First-principles data

amorphous InGaZnO4 of low density (5.53 g/cm³), Ga atom (bonded to 4 O; 2.42 Å from the defect) at interstitial H (charge -1; as a hydroxyl; nearest metals Ga at 2.4 Å, Zn at 2.5 Å, In at 3.1 Å, Ga at 3.4 Å and Zn at 3.6 Å) by HSE06 on r2SCAN geometries (remark: such values missed their lab check; a learned potential made the glass; metals trap two of the electrons, and in HSE06 such forms are almost never as stable as charge +1; includes a lasting rearrangement of the glass) -> ⁷¹Ga NMR quadrupolar coupling parameter C_Q -20.4 MHz